Within r²SCAN+U, MgFe<sub>3</sub>Cr<sub>8</sub>O<sub>16</sub> [#115] (remark: the magnetic order is undecided) is found to have a total magnetic moment per atom of 0.0 μB per atom.

Within r²SCAN, the (100) facet of Ba<sub>2</sub>AgGa<sub>7</sub> [#115] is found to have a surface energy of 0.8 J m-2.

LiNbO3-type MgSnO<sub>3</sub> was studied in r²SCAN+rVV10, where its density equals 5.75 g/cm³, its energy above the lowest-energy combination of other phases equals 0 meV atom⁻¹ and its atomization energy per atom equals 5.15 eV atom⁻¹.

Y<sub>2</sub>MgPd<sub>3</sub> [#123] was studied in r²SCAN, where its E<sub>f</sub> equals -0.8 eV atom⁻¹.

Er<sub>3</sub>Tl<sub>4</sub> [#148] was studied in r²SCAN (remark: 4f levels left out), where its theoretical bandgap energy equals 0.0 eV.

Y2FeCrO6 [P21/c] (gap: own, wavelength: 589, thickness: 500) was studied in r²SCAN+U with independent particles and r²SCAN+U's gap, where its difference in optical absorption threshold between polarizations equals 0.13 eV, its linear absorption coefficient at a wavelength of 589 nm equals 0.77 per μm, its theoretical maximum solar cell efficiency for a film 500 nm thick equals 18.8 % and its independent-particle electronic dielectric constant equals 5.21.

The (001) facet of PtTh<sub>3</sub>Te<sub>2</sub> [#12] was studied in r²SCAN+rVV10, where its electron work function equals 4.2 eV.

ErMnO3 [Pnma] was studied in Boltzmann equation in r²SCAN+U, where its coherence fraction κ<sub>C</sub>/κ<sub>L</sub> at 300 K (r2SCAN+U, BTE) equals 8.69 % and its mean phonon Γ/ω (r2SCAN+U, 300 K) equals 2.0 %.